DFT results

Q: What does DFT-PBE give for Hf3Ti3PtAl2 (Amm2)?
A: The volume is 18.8 Å³ per atom.

Q: What does DFT-PBEsol give for B6N5P (P31m)?
A: The mean electron mass is 0.40 electron masses.

Q: What does DFT-PBEsol give for NaLiNb2O6 (R3)?
A: The calculated band gap is 3.12 eV.

Task: estimate the DFT (LDA) result for RuNiCu4Al6 (P2/m).
Answer: volume 13.1 Å³ per atom

Task: estimate the DFT (LDA) result for a sheet of Bi2Se2Te.
Answer: electron affinity 4.98 eV

Q: What does DFT-PBE give for ordered Sc0.5Ga0.5N (C2/m)?
A: The calculated band gap is 1.51 eV.

Q: What does DFT-r2SCAN give for InNbO4 (P-4m2)?
A: The mean electron mass is 0.73 electron masses.

Q: What does GFN1-xTB (tight binding) give for SSeW (P-6m2) ((0001) biaxial strain, ε_∥ = +2.4%, ε_⊥ = 0)?
A: The hole mass (harmonic mean over directions) is 0.697 m_e, the energy relative to the unstrained cell is 13.76 meV/atom and the mean in-plane stress, positive in tension is 4.901 GPa.

Q: What does PBEsol+SOC give for beta-brass (CuZn) (Pm-3m)?
A: The density of states within about 0.2 eV of the Fermi level is 0.244 states/eV per atom and the mean Fermi velocity is 13.46 10⁵ m/s.

Q: What does PET-OMat-S (machine-learned potential) give for HfW2N3 (P2/m)?
A: The volume is 10.7 Å³ per atom.

Task: estimate the GFN1-xTB (tight binding) result for a sheet of MoSe2 (biaxial strain ε_∥ = +0.75%).
Answer: calculated smallest direct gap 1.224 eV

Q: What does DFT-PBE give for ordered Sc0.25In0.75N (P3m1) (+1.6% isotropic strain within the (0001) plane)?
A: The energy relative to the unstrained cell is 5.374 meV/atom and the mean in-plane stress, positive in tension is 3.447 GPa.

Q: What does WC give for FeB-type TiSi (Pnma) (-1.2% uniaxial strain along [100])?
A: The density of states within about 0.2 eV of the Fermi level is 0.283 states/eV per atom.

Task: estimate the DFT-PBEsol result for BiMgSbY (P4/nmm).
Answer: density of states within about 0.2 eV of the Fermi level 0.543 states/eV per atom

Q: What does DFT-PBE give for a sheet of Bi2Sb2Se3Te3 (biaxial strain ε_∥ = -0.8%)?
A: The energy relative to the unstrained cell is 1.061 meV/atom and the mean in-plane stress, positive in tension is -0.587 N/m.

Task: estimate the HSE06@PBE result for Cd5SSe5Zn (Cm).
Answer: calculated smallest direct gap 1.459 eV

Q: What does DFT-PBEsol give for Al2As2GaP (Cm) (-2.25% isotropic strain within the (001) plane)?
A: The longest distance from P to its first shell of neighbours is 2.363 Å and the strain normal to the (001) plane is 1.832 %.

Task: estimate the DFT-PBE result for ordered Ge0.25Si0.75O2 (Pmmm) (remark: doubtful: it includes the strain energy of another functional's geometry).
Answer: energy relative to the Immm order 10.31 meV/atom

Q: What does DFT (LDA) give for CoF6K2Ni (P4/mmm) (remark: doubtful: a missing or small moment may come from starting with too little spin, or none)?
A: The density of states within about 0.2 eV of the Fermi level is 0.674 states/eV per atom.

Task: estimate the DFT-PBEsol result for Co3Si4W (R3).
Answer: density of states within about 0.2 eV of the Fermi level 0.743 states/eV per atom

Task: estimate the DFT (LDA) result for Cd6Se5Te (R3) (-1% [0001] uniaxial strain).
Answer: mean transverse strain 0.325 %

Q: What does DFT (LDA) give for c-BN (remark: doubtful: it includes the strain energy of another functional's geometry)?
A: The energy relative to the P63/mmc structure is -63.38 meV/atom.

In experiments on unstrained BeO (P63mc), the band gap is 10.4 eV.
Task: estimate the PBE+D3 result for wurtzite BeO (P63mc) (+2.4% biaxial strain in the (10-10) plane).
Answer: calculated band gap 7.15 eV

Task: estimate the PBE+D3(BJ) result for ordered GaSe0.75S0.25 (P3m1).
Answer: elastic constant C33 38.71 GPa and elastic constant C44 9.43 GPa